DFT results

Compound & Symmetry & Case & lab value & Functional & Remark & Result \\
\hline
Sn$_{3}$Si$_{5}$ & I$\bar{4}$2m, tetragonal & - & - & GFN1-xTB (tight binding) & - & Γ-point frequency of the computational cell's topmost phonon branch 416.1 cm⁻¹ \\
Al$_{3}$V$_{3}$N$_{8}$ & P$\bar{6}$, hexagonal & neutral $\mathrm{Al_{V}}$, 28-atom host supercell & - & PBEsol & doubtful: a reported test of magnetic order or of stability may not show what is said of it & mean outward displacement of first-shell atoms from the defect site 0.089 Å; maximum atomic displacement in the host lattice 0.763 Å \\
Cs$_{2}$BrI & P4/mmm, tetragonal & (110) surface, film thickness 12.4 Å & - & r2SCAN & - & calculated smallest direct gap 4.356 eV \\
MgZn4S5 & Imm2 & (100) surface, 5.7 Å film & - & r2SCAN+D4 & - & electron affinity (EA) 3.19 eV \\
PtCdPb & P4/nmm, tetragonal & - & - & PBE & - & C$_{44}$ 11.64 GPa \\
MoSeTe & P-3m1 & sheet, 2 layers & - & GLLB-SC & - & calculated smallest direct gap 1.626 eV \\
Ge$_{7}$Si$_{3}$ & R3m, rhombohedral & neutral $\mathrm{Vac_{Ge}}$ (site 7 of 7), in the silicon-rich limit, using a cell of 30 atoms & - & LDA & doubtful & formation energy 2.56 eV \\
TaWSe$_{4}$ & Pmmn, orthorhombic & - & - & LDA & doubtful & density of states within about 0.4 eV of the Fermi energy 0.461 states/eV per atom \\
BaInBO3F2 & P-62c & - & - & r2SCAN & - & calculated max. energy gap near E$_{F}$ 4.431 eV; calculated energy gap between occupied and unoccupied states 4.431 eV \\
HfVO4 & P-421m & - & - & PBEsol & - & mean atomic volume 11.0 Å³ per atom \\
TiO$_{2}$ & P4$_{2}$/nmc, tetragonal & - & TiO2 (phase not stated): refractive index 2.7 (at 632 nm, 298 K); TiO2 (rutile, P42/mnm): electronic permittivity 7.37 (weighted mean over directions), size of the birefringence 0.287 (at 589 nm) & PBEsol & - & one-third of the trace of the high-frequency dielectric tensor 8.087; directionally averaged long-wavelength refractive index 2.844; double refraction (n$_{e}$ − n$_{o}$) -0.447 \\
Mg$_{2}$ZnO$_{3}$ & P$\bar{3}$m1, trigonal & neutral $\mathrm{Vac_{O}}$ (next to 6 Mg), 24-atom supercell, referenced to the pure elements & - & r2SCAN & doubtful: it includes the strain energy of another functional's geometry & formation energy 7.35 eV \\
rock-salt PbSe & Fm-3m & - & band gap 0.28 eV (300 K) & TPSS & - & calculated max. energy gap near E$_{F}$ 0.287 eV; calculated energy gap between occupied and unoccupied states 0.287 eV \\
TiNbGe$_{2}$Si$_{2}$ & C2, monoclinic & (100) surface, film thickness 4.3 Å & - & PBEsol & - & E$_{vac}$ − E$_{F}$ 4.46 eV \\
MoSe$_{2}$ & - & free-standing 2D crystal & - & rSCAN & - & E$_{vac}$ − E$_{F}$ 5.30 eV \\
Nb$_{2}$C & - & thin (10$\bar{1}$0)-oriented layer, approximately 11 Å thick, with Ti on the outermost Nb sites & - & PBE & - & E$_{vac}$ − E$_{F}$ 3.08 eV \\